Calculated properties

Within transition-state theory on HSE06-D3(BJ)//r2SCAN+rVV10, the reaction O-[C3H9Si]* + MoCl5 → O-MoCl4* + [C3H9Si]Cl at a full inhibitor layer of (dimethylamino)trimethylsilane (bound by SiMe3(NMe2) + H* → SiC3H9* + C2H7N; 2.0 per nm²) on β-Si3N4(0001) with 6.0 OH and 6.0 NH per nm² (1.50 nm² cell, gas at 10 Pa) (remark: not checked against measurements; from a constrained structure, not a true saddle; its electronic state is in doubt; the separated products may be too high; the slab has a lower form; with estimated vibrations) is found to have a log10 of the net rate per site in s⁻¹ at 250 °C, ignoring competing reactions of -20.7, a log10 of the net rate per site in s⁻¹ at 400 °C, ignoring competing reactions of -16.2 and a log10 of the net rate per site in s⁻¹ at 550 °C, ignoring competing reactions of -13.3. Within transition-state theory on HSE06-D3(BJ)//r2SCAN+rVV10, the reaction O-H* + Ru(tmm)(CO)3 → O-Ru(CO)3(tmm·H)* (Ru(tmm)(CO)3 = tricarbonyl(trimethylenemethane)ruthenium) at a full inhibitor layer of bis(dimethylamino)dimethylsilane (bound by SiMe2(NMe2)2 + H* → SiC4H12N* + C2H7N; 1.7 per nm²) on amorphous HfO<sub>2</sub> surface bearing 6.7 OH groups per nm² (1.19 nm² surface unit cell, gas-phase pressure of 10 Pa) (remark: not checked against measurements; one patch of a glass that a learned potential made; the product can fall back, so it assumes a further step that takes 1 s; with estimated vibrations) is found to have a log10 of the net rate per site in s⁻¹ at 150 °C, ignoring competing reactions of -28.8, a log10 of the net rate per site in s⁻¹ at 250 °C, ignoring competing reactions of -26.0 and a log10 of the net rate per site in s⁻¹ at 350 °C, ignoring competing reactions of -24.2. Within transition-state theory on rev-vdW-DF2//r2SCAN+rVV10, the reaction O-H* + Ru(EtCp)(dmpd) → O-Ru(EtCp)* + Hdmpd (Ru(EtCp)(dmpd) = (2,4-dimethylpentadienyl)(ethylcyclopentadienyl)ruthenium) at a full inhibitor layer of acetic acid (bound by AcOH + OH* → C2H3O2* + H2O; 3.4 per nm²), less one molecule per cell, on amorphous SiO<sub>2</sub> surface bearing 4.1 OH groups per nm² (1.45 nm² surface unit cell, gas-phase pressure of 10 Pa) (remark: not checked against measurements; one patch of a glass that a learned potential made; the slab has a lower form; with estimated vibrations) is found to have a log10 of the net rate per site in s⁻¹ at 150 °C, ignoring competing reactions of -10.6, a log10 of the net rate per site in s⁻¹ at 250 °C, ignoring competing reactions of -8.8 and a log10 of the net rate per site in s⁻¹ at 350 °C, ignoring competing reactions of -7.6. Within transition-state theory on optB88-vdW//r2SCAN+rVV10, the reaction [C4H7O]* + Hf(OtBu)4 → OtBu* + [C4H7O]Hf(OtBu)3* (Hf(OtBu)4 = tetrakis(tert-butoxo)hafnium) at a full inhibitor layer of butanal (bound by butanal → C4H7O* + ½ H2; 3.8 per nm²) on clean Ru(0001) (1.57 nm² surface unit cell, gas-phase pressure of 10 Pa) (remark: not checked against measurements; from a constrained structure, not a true saddle; the final products' energy is unknown; with estimated vibrations) is found to have a log10 of the net rate per site in s⁻¹ at 150 °C, ignoring competing reactions of -30.7, a log10 of the net rate per site in s⁻¹ at 250 °C, ignoring competing reactions of -25.9 and a log10 of the net rate per site in s⁻¹ at 350 °C, ignoring competing reactions of -22.5. Within transition-state theory on optB88-vdW//r2SCAN+rVV10, the reaction [C2H3O2]* + Mo(CO)6 → [C2H3O2]Mo(CO)5* + CO at a full inhibitor layer of acetic acid (bound by AcOH + OH* → C2H3O2* + H2O; 5.4 per nm²), less one molecule per cell, on amorphous Al<sub>2</sub>O<sub>3</sub> surface bearing 7.2 OH groups per nm² (1.11 nm² surface unit cell, gas-phase pressure of 10 Pa) (remark: not checked against measurements; one patch of a glass that a learned potential made; the reference layer relaxed to a lower form; the slab has a lower form; with estimated vibrations) is found to have a log10 of the net rate per site in s⁻¹ at 150 °C, ignoring competing reactions of -5.0, a log10 of the net rate per site in s⁻¹ at 250 °C, ignoring competing reactions of -4.1 and a log10 of the net rate per site in s⁻¹ at 350 °C, ignoring competing reactions of -3.5. The reaction C3H9OSi* + H2 → C3H10OSi + H* at a full inhibitor layer of (dimethylamino)trimethylsilane (bound by SiMe3(NMe2) + H* → SiC3H9* + C2H7N; 3.0 per nm²) on hydroxylated monoclinic ZrO<sub>2</sub> (-111) surface with a bridging OH density of 4.5 nm⁻² (1.33 nm² surface unit cell, gas-phase pressure of 10 Pa) was studied in transition-state theory on optB88-vdW//r2SCAN+rVV10 (remark: r2SCAN+rVV10 missed its lab check on layers' densities and losses; a higher saddle may lie on the way; a lower path may exist), where its log10 of the net rate per site in s⁻¹ at 150 °C, ignoring competing reactions equals -18.4, its log10 of the net rate per site in s⁻¹ at 250 °C, ignoring competing reactions equals -13.3, its log10 of the net rate per site in s⁻¹ at 350 °C, ignoring competing reactions equals -9.8 and its log10 of the net rate per site in s⁻¹ at 450 °C, ignoring competing reactions equals -7.4. Within transition-state theory on rev-vdW-DF2//r2SCAN+rVV10, the reaction Cu(hfac)2 → Cu(hfac)* + hfac* (Cu(hfac)2 = bis(hexafluoroacetylacetonato)copper) on clean Cu(111) (1.48 nm² surface unit cell, gas-phase pressure of 10 Pa) (remark: this method missed its lab check on sticking probabilities; a lower, reacted state exists; the adsorbed molecule has a nearly broken bond; the product can fall back, so it assumes a further step that takes 1 s) is found to have a log10 of the net rate per site in s⁻¹ at 150 °C, ignoring competing reactions of 2.4, a log10 of the net rate per site in s⁻¹ at 250 °C, ignoring competing reactions of 1.5, a log10 of the net rate per site in s⁻¹ at 350 °C, ignoring competing reactions of -0.7 and a log10 of the net rate per site in s⁻¹ at 450 °C, ignoring competing reactions of -2.4. Within transition-state theory on optB88-vdW//r2SCAN+rVV10, the reaction MoCl5 → MoCl4* + Cl* at a full inhibitor layer of benzotriazole (bound by benzotriazole → C6H5N3*; 2.0 per nm²), less one molecule per cell, on bare W(110) (1.48 nm² cell, gas at 10 Pa) (remark: not checked against measurements; the product can fall back, so it assumes a further step that takes 1 s; with estimated vibrations) is found to have a log10 of the net rate per site in s⁻¹ at 250 °C, ignoring competing reactions of -0.6, a log10 of the net rate per site in s⁻¹ at 400 °C, ignoring competing reactions of -0.3 and a log10 of the net rate per site in s⁻¹ at 550 °C, ignoring competing reactions of -0.1. Within transition-state theory on r2SCAN+rVV10, the reaction GaCl3 → GaCl2* + Cl* at a full inhibitor layer of butanethiol (bound by BuSH → C4H9S* + ½ H2; 5.9 per nm²) on clean Mo(110) (1.54 nm² surface unit cell, gas-phase pressure of 10 Pa) (remark: not checked against measurements; from a constrained structure, not a true saddle; other bonds change too; the inhibitors move aside, over an unknown barrier; the top may be a constrained point on the way into the layer; with estimated vibrations) is found to have a log10 of the net rate per site in s⁻¹ at 150 °C, ignoring competing reactions of -19.0, a log10 of the net rate per site in s⁻¹ at 250 °C, ignoring competing reactions of -15.4 and a log10 of the net rate per site in s⁻¹ at 350 °C, ignoring competing reactions of -12.9.